First-principles data

[DFT (PBE)] HfGeN2 (P4/mmm): electronic DOS in a window of about ±0.2 eV centered on the Fermi energy = 0.355 states/eV per atom, ⟨vF⟩ = 6.999 10⁵ m/s
[DFT (PBEsol)] BaNi2P2 (I4/mmm): electronic DOS in a window of about ±0.2 eV centered on the Fermi energy = 0.715 states/eV per atom
[DFT-LDA] D019 Ti3In (P63/mmc) (remark: doubtful): electronic DOS in a window of about ±0.2 eV centered on the Fermi energy = 0.875 states/eV per atom
[revTPSS] hexagonal FeSe, +1.5% biaxial strain in the (0001) plane, other dimensions held: electronic DOS in a window of about ±0.2 eV centered on the Fermi energy = 0.986 states/eV per atom, ⟨vF⟩ = 3.179 10⁵ m/s, spin polarization P close to the Fermi level = -42.64 %, maximum spin magnetic moment on a single atom = 2.547 μB